Calculated properties

formula  space group  case  functional  remark  result
In4Al3GaAs4Sb4  R3m, no. 160  -  DFT-PBE  -  volume 29.8 Å³ per atom
B2 AuZn  Pm-3m  -  DFT-PBEsol  -  density of states within about 0.4 eV of the Fermi level 0.235 states/eV per atom
Ta2As3P  Cm  neutral N interstitial, 36-atom cell, from the pure elements  DFT-PBEsol  -  formation energy 1.61 eV
ordered CdS0.5Se0.5 (11-20)  P3m1, no. 156  6.4 Å thin film  DFT-PBE  -  theoretical band gap 1.84 eV
CsBrF6 (11-20)  R-3, no. 148  4.0 Å thin film  HSE06@PBE  -  theoretical band gap 4.98 eV
InGaS3 (11-20)  R3c, no. 161  9.5 Å thin film  r2SCAN+D3(BJ)-ATM  doubtful: it includes the strain energy of another functional's geometry  surface energy 0.52 J/m²
SbBN2  P-3m1, no. 164  C_N defect (next to 3 Sb), site fraction 1/16  DFT (LDA)  doubtful  theoretical widest gap near the Fermi level 0.279 eV
ordered AlSb0.25As0.75  P-43m, no. 215  -  SevenNet-0 (machine-learned potential)  -  formation energy -0.41 eV per atom
LaYO3 (001)  C2/m, no. 12  22.9 Å thin film  vdW-DF-C09  -  ionization potential 4.95 eV
ZrFePdSi2  I-4m2, no. 119  -  DFT-PBE  -  volume 14.9 Å³ per atom
Ta3Mo2CrN6  P3m1, no. 156  -  rVV10  -  density of states within about 0.4 eV of the Fermi level 0.475 states/eV per atom
δ-WN  P-6m2  (11-20) surface, 8.5 Å film  DFT-r2SCAN  -  density of states within about 0.2 eV of the Fermi level 0.461 states/eV per atom
CdZnSSe  P3m1  (11-20) surface, 4.0 Å film  PET-OMat-S (machine-learned potential)  -  surface energy 0.24 J/m²
Hf2Ti2N4BrCl3  Pm  -  optB88-vdW  -  volume 18.6 Å³ per atom
K4ZnCSe  R3m, no. 160  -  r2SCAN+SOC  doubtful: it includes the strain energy of another functional's geometry  formation energy -0.10 eV per atom
Zr6FeS2  P-62m  -  DFT-r2SCAN  -  volume 18.3 Å³ per atom
L12 Pt3Fe (111)  Pm-3m, no. 221  4.5 Å thin film  DFT-PBEsol  not the ground state  work function 5.52 eV
LiBiSeTe  Pmn21  (100) surface, 8.9 Å film  rev-vdW-DF2  -  theoretical smallest direct gap 0.668 eV
Pt2AuAg  C2/m  (010) surface, 5.6 Å film  EAM (force field)  -  surface energy 1.72 J/m²
ordered GaAs0.25Sb0.75  Amm2, no. 38  neutral As_Sb defect (site 2 of 2), 32-atom cell, μi = μi(pure element)  DFT-PBE  -  formation energy -0.27 eV
L12 Ni3Fe (111)  -  4.1 Å thin film  EAM (force field)  -  surface energy 1.67 J/m²
Nb3AsP2  C2, no. 5  Si_P defect (site 1 of 3), x_Si = 12.5%  DFT-PBE  -  lattice constant a 4.810 Å; lattice constant b 11.51 Å; lattice constant c 7.598 Å; mean distance from the doped site to its 6 nearest neighbours 2.605 Å; change in volume per atom 0.537 %
Mg2MnB6  C2/m, no. 12  -  DFT-PBEsol  -  density of states within about 0.4 eV of the Fermi level 0.332 states/eV per atom; spin polarisation near the Fermi level 3.53 %; largest spin moment on one atom 2.283 μB
alpha-SnS  Pnma, no. 62  sheet, thickness of 3 layers  rVV10  -  cleavage energy 0.55 J/m²